Calculated properties

Calculations on a random alloy of Ir0.254Cu0.746 (Fm-3m) with r²SCAN yield a mixing enthalpy ΔH$_{mix}$ of 69.1 meV/atom, an interaction parameter Ω of 0.365 eV per shared site, a ρ of 12.95 g/cc and a volume expansion relative to Vegard's rule of 1.9 %.
Calculations on a substitutionally disordered alloy of Co$_{2}$MnGa$_{0.75}$Sb$_{0.25}$ (Fm$\bar{3}$m, #225) with r²SCAN yield a mixing enthalpy ΔH$_{mix}$ of -3.8 meV/atom, an interaction parameter Ω of -0.081 eV per shared site, a total spin moment per atom of 1.19 Bohr magnetons per atom, a ρ of 8.92 g/cc and a volume expansion relative to Vegard's rule of 0.0 %.
Calculations on a random alloy of Nb3Te0.25Sb0.75 (Pm-3n) with r²SCAN yield a mixing enthalpy ΔH$_{mix}$ of -9.9 meV/atom, an interaction parameter Ω of -0.210 eV per shared site, a ρ of 9.09 g/cc and a volume expansion relative to Vegard's rule of -0.1 %.
Calculations on a random solid solution of CuIn0.875B0.125S2 (I-42d, no. 122) with r²SCAN yield a mixing enthalpy ΔH$_{mix}$ of 25.5 meV/atom, an interaction parameter Ω of 0.933 eV per shared site, a ρ of 4.70 g/cc and a volume expansion relative to Vegard's rule of 0.3 %.
With r²SCAN, we obtain for a substitutionally disordered alloy of Ti$_{0.5}$V$_{0.5}$B$_{2}$ (P6/mmm, #191) a mixing enthalpy ΔH$_{mix}$ of 8.3 meV/atom, an interaction parameter Ω of 0.100 eV per shared site, a ρ of 4.84 g/cc and a volume expansion relative to Vegard's rule of -0.1 %.
With r²SCAN, we obtain for a random alloy of Sr0.371Ba0.629O2 (I4/mmm) a mixing enthalpy ΔH$_{mix}$ of 10.4 meV/atom, an interaction parameter Ω of 0.134 eV per shared site, a ρ of 5.30 g/cc and a volume expansion relative to Vegard's rule of 1.2 %.
Calculations on a substitutionally disordered alloy of Zn$_{0.25}$Fe$_{0.75}$Ta$_{2}$O$_{6}$ (P4$_{2}$/mnm, #136) with r2SCAN+U yield a mixing enthalpy ΔH$_{mix}$ of 0.0 meV/atom, an interaction parameter Ω of 0.001 eV per shared site, a ρ of 8.22 g/cc and a volume expansion relative to Vegard's rule of 0.0 %.
Calculations on a substitutionally disordered alloy of Cr$_{0.125}$Si$_{0.875}$Se$_{2}$ (P2$_{1}$/c, #14) with r2SCAN+rVV10 yield a mixing enthalpy ΔH$_{mix}$ of 7.9 meV/atom, an interaction parameter Ω of 0.217 eV per shared site, a total spin moment per atom of 0.08 Bohr magnetons per atom, a ρ of 3.87 g/cc and a volume expansion relative to Vegard's rule of 0.1 %.